Simulation summary

According to HSE06, HfF4·3H2O (space group P21/c, no. 14) has a calculated direct gap Eg^dir of 8.26 eV, a calculated band gap in the presence of spin-orbit coupling of 8.26 eV and a calculated lowest direct bandgap including spin-orbit interaction of 8.26 eV.
At the r²SCAN level, Sr2Au6AlSi (space group R-3m) shows an atomic volume of 23 A^3/atom.
According to r²SCAN, Al2Ba2KF11 (space group I4/mmm, no. 139) has an average net Bader charge per K atom of 0.94 e, an average net Bader charge per Ba atom of 1.74 e, an average net Bader charge per Al atom of 2.63 e and an average net Bader charge per F atom of -0.88 e.
According to r2SCAN+rVV10, Pa2YNa3Te6 (space group C2/m, no. 12) has an electric field gradient Vzz at Y of -0.32 ×10²¹ V/m² and a ηQ(Y) of 0.04.
According to r2SCAN+rVV10, Ca2BaSbP (space group P4mm, no. 99) has a K0 of 29 GPa.
At the r²SCAN level, Ga8Au2Pt3 (space group Cmmm, no. 65) shows a ρλ figure of merit along the worst transport axis of 17.7 ×10⁻¹⁶ Ω m².
At the HSE06 level, WFe4Zn (space group F-43m) shows a calculated band gap of 0.0 eV.
According to r2SCAN+rVV10, YbSiO2(OH)2 (space group P21/c) has a ΔE_hull of 136 meV atom⁻¹, a cohesive energy of 5.26 eV per atom, a mass density of 5.18 g cm⁻³ and a spin-orbit-corrected formation energy per atom of -2.354 eV per atom.
According to r2SCAN+rVV10, La4SbAsS2 (space group P2/m, no. 10) has an As quadrupolar coupling constant CQ (absolute value) of 9.00 MHz and a highest nuclear quadrupole resonance frequency of arsenic of 4.51 MHz.
According to r²SCAN, Ba2CaPtO6 (space group Fm-3m) has a 5p-projected electron count per Ba site in the occupied bands of 5.9, an occupied Ba 5p band center relative to the Fermi level of -11.24 eV, a 5d-projected electron count per Pt site in the occupied bands of 7.0, an occupied Pt 5d band center relative to the Fermi level of -5.34 eV, a 2p-projected electron count per O site in the occupied bands of 5.1 and an occupied O 2p band center relative to the Fermi level of -2.38 eV.
According to r2SCAN+rVV10, InCe2K2S6 (space group C2/m, no. 12) has a mean Bader atomic volume of potassium of 22.0 Å³, a mean Bader atomic volume of cerium of 19.2 Å³, a mean Bader atomic volume of indium of 15.8 Å³ and a mean Bader atomic volume of sulfur of 33.8 Å³.
At the HSE06 level, Ag3Br3F (space group Cmcm, no. 63) shows a calculated band gap of 0.0 eV.
At the r²SCAN level, Zr3Ti2 (space group C2/c) shows a stiffness coefficient c11 of 172 GPa, a stiffness coefficient c12 of 70.9 GPa, a stiffness coefficient c13 of 72.9 GPa, a stiffness coefficient c22 of 147 GPa, a stiffness coefficient c23 of 77.3 GPa and a stiffness coefficient c33 of 146 GPa.
At the r²SCAN level, YTb2K3O6 (space group C2/m, no. 12) shows a ΔEf of -3.0 eV per atom.
According to r²SCAN, TlZr2C (space group P63/mmc, no. 194) has a mean Bader atomic volume of zirconium of 14.5 Å³, a mean Bader atomic volume of thallium of 30.0 Å³ and a mean Bader atomic volume of carbon of 15.2 Å³.
According to r²SCAN, ordered ZrAsTe0.5S0.5 (space group Imm2, no. 44) has a DOS at EF of 0.075 per eV per atom.